Computed values

OCH3-terminated α-cristobalite SiO2(101) (4.9 OCH3/nm²), surface O atom (bonded to Si, and to In of the adsorbate; 1.2 Å below the adsorbate-free surface's top heavy atom) beside reacted InMe3 (split into C2H6In (on O) and C2H6 (with CH3 from the slab, with no bond to the surface)), coverage = 0.61/nm2 / r²SCAN+rVV10 (remark: other products may be lower) / d(O–Si) 1.59 Å / interatomic distance of the O-In bond (substrate to adsorbate) 2.07 Å